First-principles data

bare Mo(110), surface Mo atom (bonded to H and 10 Mo, and to C of the adsorbate; level with the adsorbate-free surface's top heavy atom; one of 3 alike) beside intact adsorbed Mo(C6H6)2, coverage 0.89 per nm²
functional: r2SCAN+rVV10
remark: partly dissociated, with a bond stretched by over 18%; at best metastable, as a reacted form is lower
length of the Mo–H bond: 2.14 Å
smallest bond length d(Mo–Mo): 2.62 Å
max. Mo-Mo bond distance: 3.28 Å
interatomic distance of the Mo-C bond (substrate to adsorbate): 2.14 Å